[HSE06] m-hafnium oxide, Si_Hf defect, lowest-energy configuration for each charge state (remark: the supercell may bias an open shell's anisotropy; not checked against measurements): shift of the defect formation energy on -1.5% hydrostatic volume change, q = +1, Fermi level pinned at the valence band maximum = -86 meV, shift of the defect formation energy on +1.5% hydrostatic volume change, q = +1, Fermi level pinned at the valence band maximum = 47 meV, strain-induced shift in formation energy under -2% in-plane biaxial strain on (001), q = +1, EF = E_VBM = -601 meV, strain-induced shift in formation energy under +2% in-plane biaxial strain on (001), q = +1, EF = E_VBM = 230 meV, change in defect formation energy at -1% strain under uniaxial stress along [100], charge state +1, Fermi level at the VBM = -84 meV, change in defect formation energy at +1% strain under uniaxial stress along [100], charge state +1, Fermi level at the VBM = 75 meV
[HSE06] 3C-silicon carbide, B_C-B_C associate, lowest-energy configuration for each charge state (remark: not checked against measurements): hydrostatic strain-induced shift in formation energy for charge state q = 0 at ΔV/V = -1.5% = 181 meV, hydrostatic strain-induced shift in formation energy for charge state q = 0 at ΔV/V = +1.5% = -182 meV, formation energy shift for q = 0 under -2% in-plane biaxial strain on (001), energetically preferred orientation = -51 meV, formation energy shift for q = 0 under +2% in-plane biaxial strain on (001), energetically preferred orientation = -490 meV, formation energy at -1% strain under [110] uniaxial stress relative to the unstrained crystal, charge state 0, energetically most favourable orientation = -147 meV, formation energy at +1% strain under [110] uniaxial stress relative to the unstrained crystal, charge state 0, energetically most favourable orientation = -132 meV
[HSE06] wurtzite GaN (P63mc), Hg on Ga's site, in its lowest form at each charge (remark: not checked against measurements): shift of the defect formation energy on -1.5% hydrostatic volume change, q = -1, Fermi level pinned at the valence band maximum = 188 meV, shift of the defect formation energy on +1.5% hydrostatic volume change, q = -1, Fermi level pinned at the valence band maximum = -184 meV, strain-induced shift in formation energy under -2% in-plane biaxial strain on (001), q = -1, EF = E_VBM = 287 meV, strain-induced shift in formation energy under +2% in-plane biaxial strain on (001), q = -1, EF = E_VBM = -445 meV, strain-induced shift in formation energy for the lowest-energy defect orientation, uniaxial stress along [100], -1% strain, q = -1, EF = E_VBM = 11 meV, strain-induced shift in formation energy for the lowest-energy defect orientation, uniaxial stress along [100], +1% strain, q = -1, EF = E_VBM = -90 meV
[HSE06] wurtzite aluminum nitride, Nᵢ defect, lowest-energy configuration for each charge state (remark: not checked against measurements): shift of the defect formation energy on -1.5% hydrostatic volume change, q = +1, Fermi level pinned at the valence band maximum = 234 meV, shift of the defect formation energy on +1.5% hydrostatic volume change, q = +1, Fermi level pinned at the valence band maximum = -227 meV, strain-induced shift in formation energy under -2% in-plane biaxial strain on (001), q = +1, EF = E_VBM = 288 meV, strain-induced shift in formation energy under +2% in-plane biaxial strain on (001), q = +1, EF = E_VBM = -295 meV, strain-induced shift in formation energy for the lowest-energy defect orientation, uniaxial stress along [100], -1% strain, q = +1, EF = E_VBM = 2 meV, strain-induced shift in formation energy for the lowest-energy defect orientation, uniaxial stress along [100], +1% strain, q = +1, EF = E_VBM = -73 meV
[HSE06] diamond cubic silicon, N_Si-Cᵢ associate, lowest-energy configuration for each charge state: shift of the defect formation energy on -1.5% hydrostatic volume change, q = +1, Fermi level pinned at the valence band maximum = -174 meV, shift of the defect formation energy on +1.5% hydrostatic volume change, q = +1, Fermi level pinned at the valence band maximum = 168 meV, E_f(ε) − E_f(0) for charge state q = +1 with EF at the VBM, biaxial strain ε = -2% in the (001) plane, most favorable orientation = -591 meV, E_f(ε) − E_f(0) for charge state q = +1 with EF at the VBM, biaxial strain ε = +2% in the (001) plane, most favorable orientation = 248 meV, strain-induced shift in formation energy for the lowest-energy defect orientation, uniaxial stress along [110], -1% strain, q = +1, EF = E_VBM = -153 meV, strain-induced shift in formation energy for the lowest-energy defect orientation, uniaxial stress along [110], +1% strain, q = +1, EF = E_VBM = 47 meV
[HSE06] beta-gallium oxide (No. 12), C_O-Mg_Ga associate, lowest-energy configuration for each charge state (remark: the supercell may bias an open shell's anisotropy; not checked against measurements): hydrostatic strain-induced shift in formation energy for charge state q = 0 at ΔV/V = -1.5% = 102 meV, hydrostatic strain-induced shift in formation energy for charge state q = 0 at ΔV/V = +1.5% = -108 meV, change in defect formation energy at -2% biaxial strain in the (001) plane for charge state 0 = 113 meV, change in defect formation energy at +2% biaxial strain in the (001) plane for charge state 0 = -132 meV, ΔEf (q = 0) at -1% strain under uniaxial stress along [100] = -28 meV, ΔEf (q = 0) at +1% strain under uniaxial stress along [100] = 32 meV
[HSE06] IGZO (No. 10), W_In-V_In associate, ordered cations, ground-state configuration in each charge state (remark: the supercell may bias an open shell's anisotropy; not checked against measurements): shift of the defect formation energy on -1.5% hydrostatic volume change, q = +1, Fermi level pinned at the valence band maximum = 38 meV, shift of the defect formation energy on +1.5% hydrostatic volume change, q = +1, Fermi level pinned at the valence band maximum = -57 meV, strain-induced shift in formation energy under -2% in-plane biaxial strain on (001), q = +1, EF = E_VBM = -511 meV, strain-induced shift in formation energy under +2% in-plane biaxial strain on (001), q = +1, EF = E_VBM = 390 meV, change in defect formation energy at -1% strain under uniaxial stress along [100], charge state +1, Fermi level at the VBM = -70 meV, change in defect formation energy at +1% strain under uniaxial stress along [100], charge state +1, Fermi level at the VBM = 60 meV
[HSE06] θ-alumina, Mg_Al-Hᵢ associate, lowest-energy configuration for each charge state (remark: the supercell may bias an open shell's anisotropy; not checked against measurements): shift of the defect formation energy on -1.5% hydrostatic volume change, q = +1, Fermi level pinned at the valence band maximum = 151 meV, shift of the defect formation energy on +1.5% hydrostatic volume change, q = +1, Fermi level pinned at the valence band maximum = -152 meV, strain-induced shift in formation energy under -2% in-plane biaxial strain on (001), q = +1, EF = E_VBM = 373 meV, strain-induced shift in formation energy under +2% in-plane biaxial strain on (001), q = +1, EF = E_VBM = -354 meV, change in defect formation energy at -1% strain under uniaxial stress along [100], charge state +1, Fermi level at the VBM = 65 meV, change in defect formation energy at +1% strain under uniaxial stress along [100], charge state +1, Fermi level at the VBM = -63 meV